- In2NSb (space group R3m), +1.5% uniaxial strain along [11-20]: r²SCAN (remark: doubtful) mean Fermi velocity ⟨v$_{F}$⟩ 4.832 10⁵ m/s
- CaSn (space group Cmcm), +2% uniaxial strain along [001]: WC (remark: doubtful) mean Fermi velocity ⟨v$_{F}$⟩ 4.148 10⁵ m/s
- TaTiSi2 (space group Cmmm), on the lattice of ZrTiSi2: r²SCAN (remark: doubtful) mean Fermi velocity ⟨v$_{F}$⟩ 4.435 10⁵ m/s
- HfN (space group F-43m): GGA-PBE (remark: doubtful) mean Fermi velocity ⟨v$_{F}$⟩ 7.517 10⁵ m/s
- Au2ClBr (space group P4/mmm): WC mean Fermi velocity ⟨v$_{F}$⟩ 2.391 10⁵ m/s
- Li$_{2}$InSn (space group Fm-3m, No. 225): AM05 (remark: doubtful) mean Fermi velocity ⟨v$_{F}$⟩ 11.17 10⁵ m/s
- HfMoN$_{2}$ (space group P-3m1, No. 164): GGA-PBE mean Fermi velocity ⟨v$_{F}$⟩ 3.786 10⁵ m/s
- TiS2 (space group P-3m1), +1.5% biaxial strain in the (0001) plane: DFT-LDA mean Fermi velocity ⟨v$_{F}$⟩ 3.203 10⁵ m/s, elastic strain energy 4.372 meV/atom, average of the two in-plane principal stresses (tension taken as positive) 2.650 GPa